Computed values

## In2Si2S3O3 (P1, #1)
PBEsol results
εs: 12.3